First-principles data

1. B1 Hf1 (Cmcm, no. 63): revTPSS electronic DOS in a window of about ±0.2 eV centered on the Fermi energy 0.520 states/eV per atom, mean Fermi speed 4.290 10⁵ m/s